Simulation summary

crystal & space group & system & method & result & experimental value \\
\hline
beryllium dihydride (BeH$_2$) & #136 & temperature: 300, bands: hse06, carriers: electrons, doping: 19 & perturbation theory (r²SCAN) & ε$_{inf}$ specified in the AMSET settings 5.5 & - \\
BSF & #186 & - & HSE06+D3 & volume 13.5 Å^3/atom & - \\
Cs$_3$CuO$_3$ & #12 & - & r²SCAN+U & density 5.36 g cm⁻³; energy above the convex hull of competing phases 61 meV per atom & - \\
Ti$_7$NbN$_8$SBr$_7$ & #99 & - & r²SCAN & compression modulus 28 GPa & - \\
C14 Laves phase DyRe$_2$ & - & - & r²SCAN & ρ(300 K) 53.1 micro-ohm cm & - \\
Ba3Ru2O10 & Cm & - & r²SCAN & rigidity modulus 17 GPa; Young's modulus 46 GPa & - \\
ordered In$_{0.5}$Al$_{0.5}$Te & #186 & - & HSEsol & volume 33.4 Å^3/atom & - \\
Y2Os3In & R-3m & gap: HSE06, wavelength: 365, period: 100, width: 30, height: 150 & Meep, on r²SCAN & extinction ratio of the wire grid at 365 nm 32.0 dB; TM transmittance of the wire-grid polarizer at 365 nm 65 % & - \\
Na$_5$Mn$_2$AlF$_{12}$ & #2 & (101) surface plane & r²SCAN & surface energy σ 0.52 J m⁻² & - \\
MnP-type nickel monosilicide & #62 & - & r²SCAN & rigidity modulus 92 GPa; Young's modulus 236 GPa & NiSi (Pnma): Young's modulus 132 GPa (average for polycrystalline thin film) \\
AlB2-type yttrium disilicide & - & (21$\bar{3}$0) surface plane & r²SCAN & surface energy σ 0.64 J m⁻² & - \\
CaAgNiReO$_6$ & #4 & - & r²SCAN+U & density 7.15 g cm⁻³; energy above the convex hull of competing phases 49 meV per atom & - \\